| compound | case | functional | remark | result |
|---|---|---|---|---|
| transfer of one hydrogen atom from adsorbed MoO(NH)(OH) to the Mo/N-terminated β-Mo2N(001) surface to leave adsorbed MoO(OH)N | - | RPBE//rev-vdW-DF2 | this method puts whole depositions too far uphill | reaction energy at infinite separation of the adsorbed species -0.23 eV |
| amorphous SiO2 with 4.1 OH/nm² | reaction O-H* + Hf(MeCp)2Me2 → O-Hf(MeCp)Me2* + MeCpH (Hf(MeCp)2Me2 = dimethylbis(methylcyclopentadienyl)hafnium), 1.45 nm² cell | optB88-vdW//r²SCAN+rVV10 | not checked against measurements; one patch of a glass that a learned potential made; the slab has a lower form | ΔE_rxn (separated reactants → adsorbed products) -1.47 eV; reaction energy between isolated reactants and isolated products -0.50 eV; desorption energy of the gaseous by-product 0.97 eV |
| reaction C6H6* → cyclo[CCHCHCHCHCH]* + H* on Si-terminated tetragonal WSi2(112) | - | optB88-vdW//rev-vdW-DF2 | not checked against measurements | reaction energy at infinite separation of the adsorbed species -0.37 eV |
| dissociation of adsorbed MoOCl into adsorbed MoO and Cl on Mo(321) | - | RPBE//rev-vdW-DF2 | this method puts whole depositions too far uphill | reaction energy at infinite separation of the adsorbed species -0.53 eV |
| the reaction CH3CH(CH3)NC(CH3)NC(CH)CH3* → CH3CH(CH3)NC(CH3)N* + CH3CCH* on Co/Si-terminated CoSi(100) | - | RPBE//rev-vdW-DF2 | not checked against measurements | reaction energy at infinite separation of the adsorbed species -0.37 eV |
| dissociation of adsorbed CH2CHCCH into adsorbed CH2CHCC and H on Cu(111) | - | r²SCAN+rVV10//rev-vdW-DF2 | not checked against measurements | reaction energy at infinite separation of the adsorbed species 0.40 eV |
| O-precovered Ru(0001) (θ = 0.25 ML, hcp hollows, 2×2 structure) | reaction Hf(NEtMe)4 → Hf(NEtMe)3* + NEtMe* (Hf(NEtMe)4 = tetrakis(ethylmethylamido)hafnium), 1.01 nm² cell | rev-vdW-DF2//r²SCAN+rVV10 | not checked against measurements | energy of the adsorbed products relative to the separated reactants, with surface annealing -2.59 eV |
| dissociation of adsorbed CH3CH2OH into adsorbed CH2CH2OH and H on CO-precovered Rh(111) (9.9 CO per nm²) | 1.01 nm² cell | RPBE//rev-vdW-DF2 | not checked against measurements | reaction energy at infinite separation of the adsorbed species 1.31 eV |
| a-Si3N4 slab terminated by NH2 (4.3 nm⁻²) and NH (4.3 nm⁻²) | reaction N-H* + Ru(tmm)(CO)3 → N-Ru(CO)3(tmm·H)* (Ru(tmm)(CO)3 = tricarbonyl(trimethylenemethane)ruthenium) at a full inhibitor layer of dichlorodimethylsilane (bound by SiMe2Cl2 + H* → SiC2H6Cl* + HCl; 2.6 per nm²), 1.16 nm² cell | ωB97M-V//r²SCAN+rVV10 | not checked against measurements; its edge-sharing tetrahedra may be unusually reactive; one patch of a glass that a learned potential made; the slab has a lower form | ΔE_rxn (separated reactants → adsorbed products) 1.90 eV |
| *CH3CH(CH2)NC(CH2)N → *CH3C(CH2)NC(CH2)N + *H on the Ni/Si-terminated NiSi(111) facet | - | r²SCAN+rVV10//rev-vdW-DF2 | not checked against measurements | reaction energy at infinite separation of the adsorbed species -0.14 eV |
| Si32C16O48H32 model of organosilicate glass (SiCOH) in which one bridge in four is CH2 | reaction Si-O + HCl → Si-Cl + H-O of one molecule with one Si-O bond, at one 1.63 Å bond picked as typical, with the attacked Si bonded to 3 O and 1 C, and the leaving O to 2 Si at an angle of 140° to the bond | r²SCAN+rVV10 | this method missed its lab check on reaction energies; the glass is a bond-switching model; the attacked bond doesn't fully break | reaction energy relative to the gas-phase molecule and the pristine glass (negative = exothermic) 1.02 eV |
| amorphous TiO2 with 4.1 OH per nm² | reaction MoCl5 → MoCl4* + Cl* at a full inhibitor layer of (dimethylamino)trimethylsilane (bound by SiMe3(NMe2) + H* → SiC3H9* + C2H7N; 3.4 per nm²), 1.46 nm² cell | HSE06-D3(BJ)//r²SCAN+rVV10 | not checked against measurements; one patch of a glass that a learned potential made | ΔE_rxn (separated reactants → adsorbed products) -0.72 eV |